Crystal; Space group; Case; Theory; Remark; Result
rhombohedral Mg2Cd3STe4; R3m; -; HSE06; -; calculated minimum direct energy gap 1.758 eV
Ti4AlSiC2; P-6m2; (11-20) surface, 7.6 Å film; HSE06; -; work function Φ 3.20 eV
MgAl2O4; I41/amd; P substituting for Al, 1 in 8; HSE06; -; "a 5.783 Å; cell length c 8.166 Å; average distance from the dopant site to its 6 nearest neighbors 2.077 Å; relative variation of the volume per atom 3.575 %"
NbRu3Al2; P4/mmm; neutral Nb vacancy, 24-atom cell; vdW-DF2; doubtful; average DOS within approximately ±0.4 eV of the Fermi level 0.723 states/eV per atom
monoclinic Ta2MoGe2Si4; C2; neutral missing Si atom (v_{Si}) (next to 2 Ge, 3 Mo, 3 Si and 2 Ta), 27-site supercell, all Δμ = 0 relative to the elemental phases; PBEsol; -; defect formation energy 1.75 eV
Ta4WC2N3; Cm; neutral Ta vacancy (next to 4 C and 2 N), 30-atom cell; PBEsol; -; average DOS within approximately ±0.4 eV of the Fermi level 0.340 states/eV per atom
orthorhombic Sc3Ge4; Cmcm; neutral missing Ge atom (v_{Ge}) (next to 3 Ge and 6 Sc), in the scandium-rich limit, using a cell of 42 atoms; LDA; doubtful: it includes the strain energy of another functional's geometry; defect formation energy 0.54 eV
perovskite ZnGeO3; Pnma; -; TM; -; "calculated max. energy gap near E_F 2.241 eV; calculated energy separation between the highest filled and lowest empty states 2.241 eV"